| Crystal | Symmetry | Case | Method | Result |
|---|---|---|---|---|
| zinc blende AlP | - | P-site C, net charge -1 e | r²SCAN | on-site IFC of C (isotropic) 16.0 eV/Å² |
| zinc-blende GaP | F-43m | C on P's site, charge -1 | PBEsol | on-site IFC of C (isotropic) 15.2 eV/Å² |
| GaAs | - | Ga-site C, net charge +1 e | PBEsol | on-site IFC of C (isotropic) 10.4 eV/Å² |
| c-BN | - | B-site C, relaxed off-site C configuration, -1 charge state | r²SCAN | C self-force constant along the softest principal axis 29.8 eV/Å²; on-site force constant of C along the intermediate principal axis 44.8 eV/Å²; on-site force constant of C along the stiffest direction 45.6 eV/Å² |
| AlAs | - | As-site C, net charge -1 e | HSE06 | on-site IFC of C (isotropic) 15.2 eV/Å² |